We ran r²SCAN+U+rVV10 on TiOCl in Pmmn (at 600 K) and found that its third-order force as a percentage of the second-order force for classical thermal displacements is 24, its 4ph percentage of the scattering rate of heat-carrying modes is 24 and its off-diagonal contribution to lattice thermal conductivity in percent is 7. We ran r²SCAN+U on CoMg₆MnO₈ in P4/mmm, no. 123 (at 300 K) and found that its third-order force as a percentage of the second-order force for classical thermal displacements is 14 and its 4ph percentage of the scattering rate of heat-carrying modes is 6.